First-principles data

At the rVV10 level, substitutional Cr on the Te site (CrTe) (3-fold site) in rhombohedral arsenic tritelluride (substituted fraction x = 1/21) (remark: doubtful: the moment doesn't fit the electron count, so bands are partly filled on this k-mesh) shows a net spin moment of the cell of 3.13 μB and a largest spin moment on one atom of 3.112 μB.

At the r²SCAN level, neutral P on the In site (PIn) (site 3 of 3) in In3Ga4P5As2 (#8) (42-atom simulation cell) shows a net spin moment of the cell of 0.000 μB and a largest spin moment on one atom of 0.000 μB.

At the OFR2 level, neutral Mg on the Al site (MgAl) (site 3 of 6) in magnesium aluminum oxide MgAl10O16 (#160) (27-atom simulation cell) shows a net spin moment of the cell of 0.999 μB and a largest spin moment on one atom of 0.114 μB.

According to GGA-PBEsol, the neutral B vacancy (VB) in KZn2BO3Br2 (#155) (36-atom simulation cell) has a net spin moment of the cell of 3 μB and a largest spin moment on one atom of 0.706 μB.

According to PBEsol+SOC, neutral Pb on the S site (PbS) in MgPbSSe (#10) (32-atom simulation cell) has a net spin moment of the cell of 0.090 μB and a largest spin moment on one atom of 0.015 μB.

According to r²SCAN, substitutional Se on the Ni site (SeNi) in BaNiO3 (barium nickelate) (#186) (substituted fraction x = 1/6) has a net spin moment of the cell of 2 μB and a largest spin moment on one atom of 1.562 μB.

According to GGA-PBEsol, substitutional Sb on the Zn site (SbZn) (site 2 of 3) in Mg3Zn3S4Se2 (#156) (substituted fraction x = 1/12) has a net spin moment of the cell of 1 μB and a largest spin moment on one atom of 0.294 μB.

At the r²SCAN level, substitutional Be on the Li site (BeLi) (site 2 of 2) in Föppl-structure lithium peroxide (substituted fraction x = 1/16) shows a net spin moment of the cell of 1 μB and a largest spin moment on one atom of 0.406 μB.

According to Hartree-Fock, Fe substituting for Hf in HfO2 (P42/nmc) (6.25% Fe) has a net spin moment of the cell of 4 μB and a largest spin moment on one atom of 4.243 μB.

At the mBEEF level, a neutral N vacancy in CuH3NCl (I213) (48-atom cell) shows a net spin moment of the cell of 1 μB and a largest spin moment on one atom of 0.177 μB.

According to LMBJ, Cl substituting for O in BaP2O4H4 (Ccce) (1 in 16) has a net spin moment of the cell of 1 μB and a largest spin moment on one atom of 0.358 μB.

At the GGA-PBEsol level, V substituting for Si in Li2CdSiS4 (I-4) (1 in 4) shows a net spin moment of the cell of 1 μB and a largest spin moment on one atom of 0.847 μB.

According to GGA-PBEsol, Zn substituting for In in InAsS4 (I-4) (1 in 5) (remark: doubtful: the moment doesn't fit the electron count, so bands are partly filled on this k-mesh) has a net spin moment of the cell of 0.533 μB and a largest spin moment on one atom of 0.040 μB.

At the r2SCAN+D3(BJ) level, substitutional F on the O site (FO) (site 1 of 3) in double perovskite Ca2AlTaO6 (substituted fraction x = 1/24) shows a net spin moment of the cell of 1 μB and a largest spin moment on one atom of 0.393 μB.

At the AM05 level, Co substituting for Si in ZnSiO3 (Ibam) (1 in 8) shows a net spin moment of the cell of 5 μB and a largest spin moment on one atom of 3.022 μB.

At the LC-ωPBE level, substitutional Nb on the Si site (NbSi) in Cu2HgSiS4 (#31) (substituted fraction x = 1/4) shows a net spin moment of the cell of 1 μB and a largest spin moment on one atom of 0.659 μB.

According to r²SCAN, Mo substituting for W in Sr2CoWO6 (P21/c) (1 in 4) has a net spin moment of the cell of 12 μB and a largest spin moment on one atom of 2.660 μB.

According to r²SCAN, a neutral In interstitial (In_i) in cesium potassium indium chloride CsK2InCl6 (#146) (40-atom simulation cell) has a net spin moment of the cell of 1 μB and a largest spin moment on one atom of 0.363 μB.

At the r²SCAN level, substitutional Be on the B site (Be_B) in BaB2VO6 (#148) (substituted fraction x = 1/8) shows a net spin moment of the cell of 3 μB and a largest spin moment on one atom of 0.810 μB.

According to r²SCAN, substitutional As on the Te site (AsTe) (site 1 of 5) in Cd6STe5 (#156) (substituted fraction x = 1/15) (remark: doubtful: the moment doesn't fit the electron count, so bands are partly filled on this k-mesh) has a net spin moment of the cell of 0.511 μB and a largest spin moment on one atom of 0.084 μB.

According to HSE12s, Sb substituting for Sn in Sr4HgSn2 (R-3m) (1 in 8) (remark: doubtful: the cell isn't fully relaxed) has a net spin moment of the cell of 1 μB and a largest spin moment on one atom of 0.064 μB.

According to GGA-PBEsol, Al substituting for Zn in Sr2ZnNSb (P21/m) (1 in 8) (remark: doubtful) has a net spin moment of the cell of 0.000 μB and a largest spin moment on one atom of 0.000 μB.

At the r2SCAN+rVV10 level, substitutional Mn on the Fe site (MnFe) in intermetallic FeAl2 (#70) (substituted fraction x = 1/16) (remark: doubtful: the moment doesn't fit the electron count, so bands are partly filled on this k-mesh) shows a net spin moment of the cell of 0.852 μB and a largest spin moment on one atom of 2.264 μB.

At the GGA-PBEsol level, substitutional Sn on the As site (SnAs) in NaScAs2O7 (#5) (10% Sn substitution) shows a net spin moment of the cell of 1 μB and a largest spin moment on one atom of 0.240 μB.